Simulation summary

Calculations on Sn$_{3}$FeLa (I4mm, no. 107) with r²SCAN yield an interband ε2 (3 eV) of 17 and an interband ε2 (5 eV) of 8.3.
With r2SCAN+U, we obtain for Fe$_{5}$K$_{3}$F$_{15}$ (Pbam, no. 55) a formation energy of -2.75 eV/atom.
Calculations on CaY5 (Amm2) with r²SCAN yield a nearest neighbours (Y–Y) of 3.60 Å and a nearest neighbours (Ca–Y) of 3.65 Å.
With r2SCAN+rVV10, we obtain for ZrAgRbCl$_{6}$ (P-31c, no. 163) a band centre from the valence band top (filled shells, Cl 3p) of -2.56 eV.
Calculations on CoFeGe₂O₆ (No. 15) with r2SCAN+U yield an elastic constant (C44) of 67.4 GPa, an elastic constant (C55) of 57.9 GPa, an elastic constant (C66) of 45.3 GPa, an elastic constant (C15) of 23.0 GPa, an elastic constant (C25) of 24.7 GPa and an elastic constant (C35) of 14.8 GPa.
With r2SCAN+rVV10, we obtain for EuSrPBr (R3m, no. 160) a magnetic moment of 1.75 μB/atom.
Calculations on La3Ni3Cu (Cmcm) with r²SCAN yield a mean Bader basin volume (La) of 23.2 Å³, a mean Bader basin volume (Ni) of 18.5 Å³ and a mean Bader basin volume (Cu) of 18.0 Å³.
With r2SCAN+rVV10, we obtain for Y$_{4}$As$_{2}$PTe (P2/m, no. 10) a formation energy of -1.80 eV/atom.
With r2SCAN shifted to the HSE06 gap, we obtain for Cs3WH8 (I-42m) a refractive index at 589 nm (across c) of 1.87 and a refractive index at 589 nm (along c) of 1.85.
Calculations on PdBaSb (P6$_{3}$/mmc, no. 194) with r2SCAN+rVV10 yield an elastic constant (C11) of 106 GPa, an elastic constant (C12) of 72.7 GPa, an elastic constant (C13) of 29.2 GPa, an elastic constant (C33) of 74.9 GPa and an elastic constant (C44) of 24.4 GPa.
With r²SCAN, we obtain for Rh$_{7}$Sr$_{3}$P$_{2}$ (R-3m, no. 166) a colour CIELAB (L*) of 78, a colour CIELAB (a*) of 7, a colour CIELAB (b*) of 4 and a colour CIELAB (C*) of 8.
With HSE, we obtain for TlSO3F (Pnma) a calculated band gap of 6.14 eV.